First-principles data

(11-20)-oriented RhLiRb<sub>2</sub>H<sub>6</sub> surface (space group P-3m1, No. 164), 11.8 Å film / HSE06 / surface energy 0.32 J/m²
SnMgLi<sub>2</sub>Se<sub>2</sub>S<sub>2</sub> (space group Pc, No. 7) / r²SCAN+D3(BJ) (remark: doubtful: it includes the strain energy of another functional's geometry) / energy of formation -1.20 eV per atom
Sr4Sn2Bi5 (space group P2/m) / PBEsol / lowest optical phonon at the zone centre (negative if imaginary) 34.57 cm⁻¹
AlSc<sub>3</sub>N<sub>4</sub> (space group P-43m, No. 215) / HSE06 / bulk modulus 163 GPa
Y<sub>5</sub>Se<sub>5</sub>S<sub>2</sub> (space group C2/m, No. 12), P-on-S substitution (PS), 1 in 6 / LDA (remark: doubtful: it includes the strain energy of another functional's geometry) / substitution energy 1.91 eV
GaInCa<sub>3</sub>, (001) thin film, about 8 Å thick ({110} on the underlying tetragonal axes), with Y for the outermost Ca / HSE06 (remark: doubtful) / density of states within about 0.2 eV of the Fermi level 0.749 states/eV per atom
Ag3Al5 (space group P2/m), neutral Al interstitial, 32-atom cell / r2SCAN / largest shift of a host atom 0.759 Å
In<sub>3</sub>Pd<sub>12</sub>Sb (space group P4/mmm, No. 123), neutral Sb-on-In antisite defect (SbIn) (site 1 of 2), 32-atom cell / r2SCAN / density of states within about 0.4 eV of the Fermi level 0.521 states/eV per atom
SnPtSSe3 (space group P3m1), neutral H interstitial, 24-atom cell / rev-vdW-DF2 / density of states within about 0.4 eV of the Fermi level 0.272 states/eV per atom
(010)-oriented Sc<sub>5</sub>MgN<sub>6</sub> surface (space group C2/m, No. 12), 14.2 Å film / r²SCAN+rVV10 / work function 4.32 eV
(11-20)-oriented AuPt<sub>2</sub>Sr<sub>6</sub> surface (space group P-31m, No. 162), 7.4 Å film / HISS / work function 2.56 eV
fluorite-type cobalt disilicide (space group Fm-3m, No. 225), Mo-on-Co substitution (MoCo), 1 in 8 / PBEsol / density of states within about 0.4 eV of the Fermi level 0.279 states/eV per atom
Pt2Ag3 (space group I4/mmm), (001) surface, 10.3 Å film / WC / calculated band gap 0.00 eV
WMoBa<sub>3</sub>O<sub>9</sub> (space group R3c, No. 161) / PBEsol / energy of formation -2.69 eV per atom
TiTa<sub>2</sub>C<sub>3</sub> (space group P-3m1, No. 164), N-on-C substitution (NC) (site 4 of 4), 1 in 24 / r2SCAN / substitution energy -0.89 eV
Hg5SeTe4 (space group Cm) / HSE06 / calculated gap between filled and empty levels 0.063 eV
(010)-oriented Ag<sub>2</sub>SrTe<sub>2</sub> surface (space group C2/c, No. 15), 8.8 Å film / optPBE-vdW (remark: doubtful: it includes the strain energy of another functional's geometry) / surface energy 0.55 J/m²
Al<sub>9</sub>Hf<sub>2</sub>Sc (space group P4/mmm, No. 123), neutral Al-site vacancy (VAl) (site 4 of 4), 24-atom cell / PBEsol / density of states within about 0.4 eV of the Fermi level 0.369 states/eV per atom
Al<sub>3</sub>Pd (space group Pnma, No. 62) / BEEF-vdW / density of states within about 0.4 eV of the Fermi level 0.255 states/eV per atom
HZn<sub>2</sub>BO<sub>4</sub> (space group P2<sub>1</sub>, No. 4), neutral B-site vacancy (VB), 32-atom cell / DD-r²SCANH / calculated gap between filled and empty levels 5.607 eV / net spin moment of the cell 1 μB / largest spin moment on one atom 0.775 μB
CsFeF4 (space group P4/nmm) / HSE06 (remark: not the ground state) / calculated widest gap near the Fermi level 3.595 eV / calculated gap between filled and empty levels 3.595 eV / largest spin moment on one atom 4.050 μB
HfMnO4 (space group P2/c), (010) surface, 10.3 Å film / PBEsol (remark: not the ground state) / largest spin moment on one atom 2.425 μB
(010)-oriented InZn<sub>2</sub>Y<sub>8</sub> surface (space group C2/m, No. 12), 7.7 Å film / r2SCAN / work function 3.21 eV
BaScCuSe3 (space group P21/m), Sb substituting for Se (next to 1 Cu and 2 Sc), 1 in 12 / r2SCAN / substitution energy 2.99 eV
BiSnCoLa<sub>4</sub> (space group P2<sub>1</sub>/m, No. 11), neutral Sn-site vacancy (VSn), 28-atom cell, from the pure elements / MACE-MPA-0 (machine-learned potential) / defect formation energy 2.68 eV
(010)-oriented Ir<sub>2</sub>Ta surface (space group Cmmm, No. 65), 12.0 Å film / r2SCAN / mean distance to the nearest neighbour 2.721 Å / distance between the film's outermost nuclei 9.863 Å / shortest distance between two atoms 2.705 Å
Mg2ScSn3, (100) film, about 9 Å thick ({110} on the underlying tetragonal axes) / PBEsol / density of states within about 0.2 eV of the Fermi level 0.552 states/eV per atom
GaAlMgGeN<sub>4</sub> (space group Ima2, No. 46) / mTASK / onset of strong absorption (10 per μm) 4.766 eV / reflectance at 589 nm 12.99 % / refractive index at 589 nm 2.127 / extinction coefficient at 589 nm 0.025 / refractive index at 193 nm 2.462 / extinction coefficient at 193 nm 0.388
AuKS<sub>3</sub> (space group C2/c, No. 15) / optB88-vdW / calculated widest gap near the Fermi level 1.763 eV / calculated gap between filled and empty levels 1.763 eV
(0001)-oriented A-type holmium oxide surface, 11.5 Å film / PBEsol (remark: not the ground state) / mean distance to the nearest neighbour 2.255 Å / distance between the film's outermost nuclei 9.906 Å / shortest distance between two atoms 2.182 Å
SrAu2In (space group R-3m), Sn substituting for In, 1 in 8 / PBEsol / substitution energy -0.01 eV
Sc<sub>4</sub>As<sub>3</sub>Se (space group Cmmm, No. 65), S-on-Se substitution (SSe), 1 in 4 / r2SCAN / density of states within about 0.4 eV of the Fermi level 0.260 states/eV per atom